Simulation summary

Calculations on the PtNi5(100) surface (C2/m, #12) (6.1 Å film) with DFT-PBEsol yield a nearest-neighbor distance averaged over all atoms of 2.479 Å, a slab thickness between the outermost nuclei of 4.148 Å and a min. internuclear distance of 2.468 Å. With DFT (r2SCAN), we obtain for the (100) surface of In2GaAs2Sb (Imm2) (8.6 Å film) a nearest-neighbor distance averaged over all atoms of 2.548 Å, a slab thickness between the outermost nuclei of 7.240 Å and a min. internuclear distance of 2.422 Å. Calculations on the orthorhombic perovskite MgGeO3(001) surface (7.4 Å film) with DFT (r2SCAN) yield a nearest-neighbor distance averaged over all atoms of 1.896 Å, a slab thickness between the outermost nuclei of 6.644 Å and a min. internuclear distance of 1.769 Å. With DFT-PBEsol, we obtain for the NaCl-type RbBr(110) surface (9.7 Å film) a nearest-neighbor distance averaged over all atoms of 3.327 Å, a slab thickness between the outermost nuclei of 7.165 Å and a min. internuclear distance of 3.317 Å. Calculations on the hexagonal CrSi2(0001) surface (4.2 Å film) with DFT (r2SCAN) (remark: doubtful) yield a nearest-neighbor distance averaged over all atoms of 2.400 Å, a slab thickness between the outermost nuclei of 2.204 Å and a min. internuclear distance of 2.400 Å. With DFT-PBE, we obtain for a (001)-cut slab of SnO2 (about 8 Å thick, with Ge for the outermost Sn) a nearest-neighbor distance averaged over all atoms of 1.915 Å, a vertical height h between the lowest and highest atoms of 6.554 Å and a substituent–host nearest-neighbor distance in the film of 1.807 Å. With DFT (r2SCAN), we obtain for the (110) surface of TiNbGe4 (F222) (4.3 Å film) a nearest-neighbor distance averaged over all atoms of 2.605 Å, a slab thickness between the outermost nuclei of 3.026 Å and a min. internuclear distance of 2.569 Å. With PBE+D3(BJ), we obtain for a sheet of Bi2Sb4Se2Te7 (Cm) (2 layers) a nearest-neighbor distance averaged over all atoms of 2.978 Å, a vertical height h between the lowest and highest atoms of 17.43 Å and a mean layer spacing of 9.977 Å.